Simulation summary

Within r2SCAN+rVV10, amorphous LaAlO3 (remark: a learned potential made the glass) is found to have a mass density of 4.98 g/cm3.

a-GeSbSe (atomic ratio Ge:Sb:Se = 25:35:40) was studied in r2SCAN+rVV10 (remark: a learned potential made the glass), where its mass density equals 5.258 g/cm3, its Young's modulus of elasticity equals 28.419 GPa, its mean number of nearest neighbours equals 2.920, its mean bond length equals 2.615 Å and its formation energy E_f equals -0.063 eV per atom.

Within r2SCAN+rVV10, a-Ta–Ga–O (20.6 at.% Ta, 11.1 at.% Ga and 68.3 at.% O) (remark: a learned potential made the glass) is found to have a mass density of 6.55 g/cm3.

Within r2SCAN+rVV10, a-GeAsSbTe (atomic ratio Ge:As:Sb:Te = 24:10:8:58) (remark: a learned potential made the glass) is found to have a mass density of 5.47 g/cm3.